{"compound": "wurtzite gallium nitride", "system": "cadmium atom occupying a gallium lattice site next to a lithium interstitial defect, charge +1, spin 1/2, about Cs symmetry, nucleus: Ga with 4 N at 1.92 to 2.00 Å and 1 Li at 2.41 Å, 5.25 Å from the atom with the most spin, mean of 2 alike", "method": "PBEsol on HSE06 geometries", "remark": "the isotropic part lacks core polarization", "isotropic ⁶⁹Ga hyperfine coupling a [MHz]": -12.3, "axial ⁶⁹Ga hyperfine coupling b (A∥ = a + 2b) [MHz]": 1.89}